Simulation summary

Crystal & Space group & Case & Functional & Remark & Result \\
\hline
an adatom of Pt on free-standing monolayer PdSe2 (pentagonal) & - & - & rev-vdW-DF2 & the same atoms are lower as another defect; depends on the cell's size; not checked against measurements & binding energy of the free neutral atom to the sheet (positive if bound) 4.14 eV \\
Zr(NMe2)4 adsorbed on bare hexagonal La2O3(0001) & - & non-dissociative adsorption, θ = 0.83 nm⁻² & r²SCAN+rVV10 & - & net charge of the adsorbed species by Bader partitioning -0.05 e; adsorption-induced change in vacuum level, ΔE$_{vac}$ -0.08 eV \\
amorphous 2:3:1 indium-gallium-zinc oxide & - & Ga atom (bonded to 5 O; 3.95 Å from the defect) (the higher in coupling of 2 such) at an O vacancy holding one H (charge +1; as H on metal; the missing O was bonded to 1 In, 1 Ga and 1 Zn; nearest metals In at 1.7 Å, Zn at 2.1 Å, Ga at 2.4 Å, In at 3.2 Å and In at 3.4 Å) & r²SCAN & such values missed their lab check; a learned potential made the glass; includes a lasting rearrangement of the glass & ⁷¹Ga quadrupole coupling constant (C_Q) 16.8 MHz; EFG asymmetry parameter η 0.76 \\
SiO$_2$ (amorphous, OH coverage 4.1 nm⁻²) & - & reaction O-H* + O-B(OiPr)2* → (O)2B(OiPr)* + iPrOH (later ligand exchange; following O-H* + B(OiPr)3 → O-B(OiPr)2* + iPrOH; the grafted B is bonded to one O of the surface), simulation cell of area 1.45 nm² & r²SCAN+rVV10 & this method missed its lab check on barriers; one patch of a glass that a learned potential made & activation energy 0.91 eV; ΔE‡_rev (adsorbed products → TS) 0.31 eV; overall barrier height including desorption, max(E$_j$ − E$_i$) over all states i and later states j 1.09 eV \\
GaSb & F-43m & under (001)[100] shear, all other stress components relaxed & r²SCAN & - & stored elastic energy under 21% shear deformation 156.7 meV per atom; stored elastic energy under 24.5% shear deformation 203.6 meV per atom; stored elastic energy under 28% shear deformation 251.0 meV per atom; stored elastic energy under 31.5% shear deformation 292.9 meV per atom \\
zinc-blende ZnS & F-43m & pair made of a Cl dopant on a S site and a Na dopant on a Zn site (Cl$_{S}$–Na$_{Zn}$), q = 0 & r²SCAN & - & 3-atom average of the Zn net atomic charge (Bader) at 3.0 Å from the defect center 0.96 e; 3-atom average of the S net atomic charge (Bader) at 3.3 Å from the defect center -1.02 e; 5-atom average of the S net atomic charge (Bader) at 3.9 Å from the defect center -0.94 e; 3-atom average of the S net atomic charge (Bader) at 4.6 Å from the defect center -0.93 e; 2-atom average of the Zn net atomic charge (Bader) at 5.1 Å from the defect center 0.94 e \\
MgO & - & Ni dopant on a Mg site (Ni$_{Mg}$), charge +1, spin 1/2, about D4h symmetry, nucleus: Mg with 6 O at 2.08 to 2.11 Å, 4.23 Å from the atom with the most spin, mean of 2 alike & DD-PBE0 on HSE06 geometries & the isotropic part lacks core polarization & A$_{iso}$(²⁵Mg) -1.75 MHz; b(²⁵Mg) = (A∥ − a)/2 -0.30 MHz \\
bare m-ZrO$_2$(-111) & - & band of the rock of CH3 bonded to Si (mixed with the antisymmetric Si-C stretch of CH3 bonded to Si; the lower in wavenumber of 2 such; 2 modes per cell) at the reacting site after the step SiMe3(NMe2) → SiMe3* + NMe2*, simulation cell of 1.3 nm² & GGA-PBEsol & not checked against measurements; the product may have lower forms & IR intensity per cell with the field normal to the surface 0.6 km/mol \\
single Ta adatom on the Os(0001) surface & - & - & r²SCAN+rVV10 & - & shortest distance to an Os atom at the most stable adsorption site 2.45 Å; height above the topmost atom of the clean surface at the most stable adsorption site 1.87 Å; Bader charge in the ground-state adsorption site 0.97 e; magnitude of the adatom's Hirshfeld magnetic moment (spin only) at the lowest-energy site 0.00 Bohr magnetons; relative energy of the hcp site with respect to the fcc site -0.436 eV \\
CdS & P63mc & wurtzite structure, in tension along [2-1-10], other stresses relaxed & r²SCAN & - & bond distance r_Cd–S (bond with the largest elongation, ε$_{tensile}$ = 0%) 2.543 Å; bond distance r_Cd–S (bond with the largest elongation, ε$_{tensile}$ = 1%) 2.547 Å; bond distance r_Cd–S (bond with the largest elongation, ε$_{tensile}$ = 2.5%) 2.553 Å; bond distance r_Cd–S (bond with the largest elongation, ε$_{tensile}$ = 5%) 2.564 Å; bond distance r_Cd–S (bond with the largest elongation, ε$_{tensile}$ = 7.5%) 2.578 Å; bond distance r_Cd–S (bond with the largest elongation, ε$_{tensile}$ = 10%) 2.594 Å \\
GeSe (amorphous) & - & reaction Ge-Se + H2 → Ge-H + H-Se of one molecule with one Ge-Se bond, single typical bond, r = 2.4 Å, nearest neighbors 2 Se + 2 Ge for the attacked Ge and 2 Ge for the leaving Se, θ(Ge–Se–Ge) = 96° & PBE0-D3(BJ) on r²SCAN+rVV10 geometries & a learned potential made the glass & calculated Γ-point band gap of the cell before the molecule is introduced 1.97 eV; calculated Γ–Γ gap of the periodic cell at the reactant-complex geometry 1.97 eV; calculated transition-state band gap at Γ 1.80 eV; calculated HOMO–LUMO gap of the product cell at Γ 1.99 eV \\
gaseous SiMe(NCO) & - & name: (isocyanato)(methyl)silicon & binary-encounter-Bethe (BEB) theory on G0W0 levels//ωB97X-D3(BJ) & not checked against measurements & total ionisation cross section σ$_{ion}$ for 70 eV electrons 11.2 Å²; total ionisation cross section σ$_{ion}$ for 100 eV electrons 10.9 Å²; total ionisation cross section σ$_{ion}$ for 200 eV electrons 8.71 Å²; total ionisation cross section σ$_{ion}$ for 500 eV electrons 5.14 Å²; total ionisation cross section σ$_{ion}$ for 1000 eV electrons 3.12 Å² \\
clean NiAl(110) surface after addition of 4.3 Cl/nm² & - & recoil ejection of Al from the surface, kick along the outward normal to the Al atom, which has 6 Al-Ni, 4 Al-Al and 1 Al-Cl bonds to the surface and lies 1.92 Å below the highest atom, 0.92 nm² cell at 0 K & r²SCAN molecular dynamics & not checked against measurements & outward kinetic energy of escaped aluminum (estimated, 9.264 eV recoil) 0.36 eV; outward kinetic energy of escaped aluminum (estimated, 9.668 eV recoil) 0.84 eV; outward kinetic energy of escaped aluminum (estimated, 10.59 eV recoil) 1.75 eV \\
Pt(111) (clean surface) & - & Cl atom (bonded to 3 Pt of the surface) of the adsorbed product of the step AlCl3 → AlCl2* + Cl*, coverage = 0.94/nm2 & RPBE ΔSCF on r²SCAN+rVV10 geometries & its lab check passed, but had no case like this; the program warned about the relaxation's electronic state; the product may have lower forms & binding energy of the Cl 2p3/2 photoemission line (zero at the Fermi level, calibrated using one measured line) 198.54 eV \\
Pd at the Cu(111)/B1-TaN(111) CSL interface (Ta termination) & - & one solute per 0.72 nm² of interface, lattice-matched at 13:9 surface cells with a 13.9° twist, mismatch strain of -2.3% and -2.3% taken up by TaN & r²SCAN & not checked against measurements; an idealized interface, with no sites tried inside the TaN; the partner has distorted & impurity segregation energy from substitutional solution in bulk copper, energetically most favourable site (negative if bound) -0.08 eV \\
amorphous In-Ga-O with In:Ga = 1:2 & - & In atom (bonded to 6 O; 2.71 Å from the defect) at interstitial H (charge -1; as a hydroxyl; nearest metals Ga at 2.5 Å, In at 2.7 Å, Ga at 2.8 Å, Ga at 3.0 Å and In at 3.1 Å) & r²SCAN & such values missed their lab check, which had only other elements; a learned potential made the glass; metals trap two of the electrons, and in HSE06 such forms are almost never as stable as charge +1 & ¹¹⁵In C_Q -112 MHz; EFG asymmetry parameter η 0.81 \\